Simulation summary

* Li4RhNbO6 (C2): DFT (r2SCAN) calculated band gap 2.42 eV
* Ba4(HF2)(PF6)3F4 (P-1): DFT (r2SCAN) C44 13.4 GPa, C55 9.2 GPa, C66 13.5 GPa, C14 0.2 GPa, C15 -1.9 GPa, C16 2.3 GPa
* La3W2N6 (I4/mmm): DFT (r2SCAN) imaginary part of the dielectric constant due to interband transitions at 3 eV 6.0, imaginary part of the dielectric constant due to interband transitions at 5 eV 7.7
* LaRu2Si (Cmcm): DFT (r2SCAN) compression modulus 142 GPa
* Zr6PdGa (Pm-3): DFT (r2SCAN) spectral reflectance R(λ) at 450 nm 60 %, spectral reflectance R(λ) at 550 nm 68 %, spectral reflectance R(λ) at 633 nm 74 %, spectral reflectance R(λ) at 650 nm 74 %
* ZrCr2 (Cmcm): DFT (r2SCAN) mean atoms-in-molecules (AIM) charge on Zr 1.12 e, mean atoms-in-molecules (AIM) charge on Cr -0.56 e
* K2TiSe3 (C2/c): r2SCAN+rVV10 m_e* 1.30 m0
* NbFe4Al (F-43m): DFT (r2SCAN) optical absorption per unit volume of a small spherical particle in water between 400 and 700 nm 12 μm²/μm³, optical absorption per unit volume of a small spherical particle in water between 700 and 1350 nm 3.8 μm²/μm³
* MnRu3Ga2 (Cmmm): DFT (r2SCAN) V_zz at the Mn nucleus -0.95 ×10²¹ V/m², Mn-site field-gradient asymmetry parameter 0.08, magnitude of C_Q(Mn) 7.62 MHz, highest nuclear quadrupole resonance frequency of manganese 2.28 MHz, V_zz at the Ga nucleus 0.94 ×10²¹ V/m², Ga-site field-gradient asymmetry parameter 0.32
* NpTaO4 (P2/c): r2SCAN shifted to the HSE06 gap long-wavelength index of refraction 2.32, clamped-ion dielectric permittivity ε(∞) 5.39, 589 nm refractive index 2.69, Δn (long-wavelength limit) 0.158, Δn at 589 nm 0.291, photon energy hν at the 1 per micron onset of direct absorption 2.25 eV
* Fe2HfSb (Fm-3m): DFT (r2SCAN) mean Fe Bader volume 13.5 Å^3, mean Hf Bader volume 13.4 Å^3, mean Sb Bader volume 20.1 Å^3
* SrAu4 (I4/mmm): DFT (r2SCAN) electron occupation of the 5d subshell per gold atom 9.8, E_F-referenced center of mass of the occupied Au 5d partial DOS -4.15 eV